DFT results

Task: estimate the HSE result for Sc3Hf2ZrN6 (C2/m) (remark: doubtful: it includes the strain energy of another functional's geometry).
Answer: enthalpy of formation -2.00 eV per atom

Q: What does r²SCAN give for SnCa4GeTe6 (C2/m)?
A: The B0 is 42 GPa.

Q: What does r²SCAN give for the (010) surface of Pb4S3Se (P21/m) (4.2 Å film)?
A: The valence band maximum below the vacuum level is 4.97 eV.

Q: What does SevenNet-l3i5+D3(BJ) (machine-learned potential) give for ZnSn4MgO6 (Cm) (remark: without LO-TO splitting)?
A: The highest-frequency Γ mode without LO–TO splitting is 539 cm-1.

Task: estimate the GGA-PBEsol result for LaSr2Te3 (P-3m1) (remark: without LO-TO splitting).
Answer: highest-frequency Γ mode without LO–TO splitting 150 cm-1

Q: What does r²SCAN give for I at the Se position in a sheet of GaInSeTe (1/9 substitution)?
A: The a-axis length is 4.125 Å, the thickness between the outermost atoms is 5.208 Å, the mean dopant-site bond length (CN = 3) is 2.956 Å and the per-atom area change ΔA/A0 is 3.000 %.

Q: What does GGA-PBEsol give for a neutral O interstitial in MgZnGa4O8 (C2/m) (28-atom cell, from the pure elements)?
A: The energy of formation is 2.30 eV.

Task: estimate the GGA-PBEsol result for Ge at the In position in BiIn2Mg (P4/mmm) (1/16 substitution) (remark: doubtful).
Answer: substitution energy E_sub 0.31 eV

Task: estimate the GGA-PBEsol result for a (110)-oriented surface of Al2CuNi (Fm-3m) (8.2 Å thick layer) (remark: doubtful).
Answer: density of electronic states g(E) within roughly 0.2 eV on either side of the Fermi level 0.369 states/eV per atom

Task: estimate the r2SCAN+D3(BJ) result for Zr3GeS2Se6 (P1).
Answer: density of electronic states g(E) within roughly 0.4 eV on either side of the Fermi level 0.276 states/eV per atom

Task: estimate the r²SCAN result for the (100) surface of TiNi5Cu2 (I4/mmm) (7.2 Å film).
Answer: density of electronic states g(E) within roughly 0.2 eV on either side of the Fermi level 0.731 states/eV per atom

Q: What does MS0 give for a (001)-oriented surface of AuCsSe2S (C2/c) (10.6 Å thick layer) (remark: doubtful: it includes the strain energy of another functional's geometry)?
A: The surface energy per unit area is 0.09 J m⁻².

Q: What does r2SCAN+D3(BJ)-ATM give for gallium orthotantalate (I4_1md)?
A: The enthalpy of formation is -2.67 eV per atom.

Task: estimate the r²SCAN result for Ta2YGe2 (I4/mmm).
Answer: a-axis length 4.026 Å, lattice parameter c 11.96 Å, density 10.21 g/cm3, average nearest-neighbor distance 2.676 Å and average bond length from Ta to its 8 closest atoms 2.760 Å

Task: estimate the rMS-RPBEl result for InAuNi2 (P4/mmm) (remark: doubtful: the average over energy may be far from the value at the Fermi level itself, and can even change the other way).
Answer: density of electronic states g(E) within roughly 0.4 eV on either side of the Fermi level 0.624 states/eV per atom

Task: estimate the HSE result for neutral interstitial O in TiCr2O4 (Fddd) (28-atom supercell, referenced to the pure elements).
Answer: energy of formation -1.30 eV

Q: What does HISS give for a (001)-oriented surface of dilead trioxide (Pnma) (11.7 Å thick layer) (remark: doubtful: the cells may differ in a second way, such as a distortion that only some of them made, so their differences needn't come from the stated change)?
A: The calculated smallest valence-to-conduction band gap at the same k-point is 2.580 eV.

Q: What does r²SCAN give for Al2Pd (Fm-3m)?
A: The density of electronic states g(E) within roughly 0.2 eV on either side of the Fermi level is 0.365 states/eV per atom and the average vF is 11.14 10⁵ m/s.

Task: estimate the PET-OMAD-S (machine-learned potential) result for Ti4SiCN (Cmc2_1).
Answer: vt (polycrystal) 4.777 km/s and ΘD (elastic) 687.6 K

Task: estimate the TASK result for LiLa2FeO6 (R-3) (remark: not the ground state).
Answer: maximum local spin moment 2.794 Bohr magnetons

Q: What does HSEsol give for the (11-20) surface of TlCdSbCl6 (P312) (13.7 Å film)?
A: The valence band maximum below the vacuum level is 7.24 eV.

Task: estimate the MACE-MPA-0 (machine-learned potential) result for Mg6Tl3InGa6 (C2).
Answer: maximum phonon frequency at Γ (simulation cell) 232.8 cm-1 and ΔE_mix vs. Immm Mg3In2Ga3 and Immm Mg3Tl2Ga3 2.470 meV per atom

Task: estimate the HSE result for a (11-20)-oriented surface of AlTa2C (R3m) (6.1 Å thick layer).
Answer: density of electronic states g(E) within roughly 0.2 eV on either side of the Fermi level 0.352 states/eV per atom

Q: What does HSE give for O at the N position (site 4 of 4) in VTi5N3 (Cmmm) (1/12 substitution)?
A: The substitution energy E_sub is -1.30 eV.